DFT results

transition-state theory on rev-vdW-DF2//r²SCAN+rVV10 (no better than guessing on published processes) gives the initial uptake of MoCl5 after the inhibitor bis(dimethylamino)dimethylsilane (100 Pa; a layer with a one-molecule gap in each cell wherever it stays) on clean TiN(100) versus amorphous SiO2 with a surface OH density of 4.1 per nm² (precursor at 10 Pa) (remark: this method missed its lab check on sticking probabilities; first steps on ideal surfaces, not a film's selectivity; one patch of a glass that a learned potential made; the slab has a lower form; this approach missed its lab check on selectivity) a log₁₀ of the uptake selectivity ratio, TiN(100) over SiO2, at 250 °C of 6.9.